Simulation summary

With HISS, we obtain for a Si vacancy with added 2 H near the interface of nitrided SiO2 on 4H-SiC(11-20) (2.2 Å into the 4H-SiC from interface 1) (remark: one site in one model; the same calculation in HSE06 missed its lab check) an ε(-1/-2) − E_VBM, 4H-SiC of 2.71 eV.